Compound  Symmetry  System  Theory  Result
Nb₃AlC₂  P6₃/mmc, hexagonal  point defect V_Nb[0], 4f (1/3, 2/3, z) with z = 0.13, Nb-rich chemical potentials  DFT-r2SCAN  unrelaxed formation energy E_f 4.61 eV; net magnetic moment change Δμ 0.0 Bohr magnetons
delafossite copper scandium oxide  R3̄m, rhombohedral  point defect V_Cu[0], under copper-rich conditions  DFT-r2SCAN  unrelaxed formation energy E_f 1.76 eV; net magnetic moment change Δμ 1 Bohr magnetons
SrMgSn  Pnma, orthorhombic  point defect V_Sn[0], under tin-rich conditions  DFT-r2SCAN  unrelaxed formation energy E_f 3.23 eV
AgCrTiS₄  I2₁2₁2₁, orthorhombic  point defect V_Cr[0], under chromium-rich conditions  DFT-r2SCAN  unrelaxed formation energy E_f 5.17 eV
ordered Sn₀.₈₇₅Ge₀.₁₂₅O₂  Immm, orthorhombic  point defect V_O[0], 4f position, fractional coordinates 0.21, 0.5, 0, O-rich chemical potential  DFT-r2SCAN  unrelaxed formation energy E_f 4.63 eV; net magnetic moment change Δμ 0.0 Bohr magnetons
Zr₃Te  P4₂/n, tetragonal  point defect V_Zr[0], Wyckoff position 8g (0.1, 0.23, 0.04), Zr-rich limit  DFT-r2SCAN  unrelaxed formation energy E_f 1.36 eV; net magnetic moment change Δμ 0.0 Bohr magnetons
Sr₅(BO₃)₃F  Pnma, orthorhombic  point defect V_F[0], under fluorine-rich conditions  DFT-r2SCAN  unrelaxed formation energy E_f 6.73 eV; net magnetic moment change Δμ 1 Bohr magnetons
Ti₃NbN₄  Pm3̄m, cubic  point defect V_Ti[0], under titanium-rich conditions  DFT-r2SCAN  unrelaxed formation energy E_f 3.16 eV; net magnetic moment change Δμ 0.0 Bohr magnetons
CrGeTe₃ (chromium germanium telluride)  R3̄, rhombohedral  point defect V_Ge[0], under germanium-rich conditions  r2SCAN+rVV10  unrelaxed formation energy E_f 2.49 eV; net magnetic moment change Δμ -2 Bohr magnetons
GaAlO₃  R32, rhombohedral  point defect V_O[0], 9e site (0.71, 0, 0.5), under O-rich conditions  DFT-r2SCAN  unrelaxed formation energy E_f 6.23 eV; net magnetic moment change Δμ 0.0 Bohr magnetons